Formula, Symmetry, System, Method, Remark, Result
orthorhombic Ba₂ZnH₆, Fmmm, -, HSEsol, -, calculated electronic band gap 2.48 eV
rhombohedral Sr₄N₂BrI, R3̄m, "neutral Sr self-interstitial, 32-atom supercell, elemental reference states", hybrid DFT (HSE06), doubtful: it includes the strain energy of another functional's geometry, formation energy 5.34 eV
hexagonal Pd₂AgZn₆, P6̄2m, -, SevenNet-0 (machine-learned potential), -, second-order elastic constant C44 5.12 GPa; Poisson's ratio (Voigt–Reuss–Hill average) 0.460; vL (polycrystal) 3.438 km s⁻¹; S-wave velocity of the polycrystalline material 0.936 km s⁻¹; θD^el 127.8 K
trigonal HfZr₇S₄, P3̄m1, pair in the middle configuration, MACE-MPA-0 (machine-learned potential), -, energy of the pair relative to the two isolated defects 0.012 eV
trigonal MoPd₂Au₂, P3̄m1, -, EAM (force field), -, average volume per atom 16.2 Å3/atom
4H-AgI, -, "2D sheet, 1L", HSE06+BSE, -, binding energy of the first direct exciton 0.950 eV; energy of the lowest optically active exciton 2.207 eV
monoclinic Hf₃CoSi₃, C2/m, "Sb substitutional on Si (next to 3 Co, 5 Hf and 1 Si), Sb doping level: 8.33%", MS-PBEl, "doubtful: the average over energy may be far from the value at the Fermi level itself, and can even change the other way", density of states within about 0.4 eV of the Fermi energy 0.511 states/eV per atom
monoclinic Ta₂Nb₄CN₅(100), C2/m, film thickness 5.6 Å, r2SCAN+SOC, -, density of states within about 0.2 eV of the Fermi energy 0.422 states/eV per atom